- TaAs in P-6m2: SCAN calculated bandgap energy 0.00 eV